Simulation summary

Pd₄Sr₃Sb₄ in Pmmm, orthorhombic
functional: HSE12
DOS within ~0.4 eV of E_F: 0.220 states/eV per atom

Cu₄GaY₃O₈ in C2/m, monoclinic
functional: DFT-r2SCAN
remark: doubtful
directionally averaged hole effective mass (harmonic mean): 3.658 m₀

InAuSb in F-43m, cubic, silicon at the antimony position, 1 in 8
functional: rev-vdW-DF2
remark: doubtful
DOS within ~0.4 eV of E_F: 0.514 states/eV per atom

TcSrO₃ in C2/m, monoclinic
functional: DFT (LDA)
remark: doubtful: it includes the strain energy of another functional's geometry
formation energy from the elements: -2.4 eV atom⁻¹